gas-phase dissociation Ta(iPr)Cl4 → TaCl4 + iPr | ωB97M-V//ωB97X-D3(BJ) (remark: not checked against measurements) | energy required to break the bond at T = 0 K: 2.01 eV